r²SCAN+U predicts that V3Mn2Ca3O12 (Ia-3d, cubic) has a Mn 3d orbital occupancy per atom of 5.1, a centre of gravity of the occupied Mn 3d states with respect to the Fermi energy of -4.17 eV, a V 3d orbital occupancy per atom of 3.0, a centre of gravity of the occupied V 3d states with respect to the Fermi energy of -5.79 eV, an O 2p orbital occupancy per atom of 5.0 and a centre of gravity of the occupied O 2p states with respect to the Fermi energy of -5.31 eV. r²SCAN+rVV10 predicts that GeSb4Se4 (P-3m1) has a B/G of 1.60, a P-wave velocity V_P of 3.31 km s⁻¹, a transverse sound velocity of 1.93 km s⁻¹, an average speed of sound of 2.14 km s⁻¹, a Debye temperature θ_D of 212 K and a glass limit of κ_lat of 0.44 W/(m·K).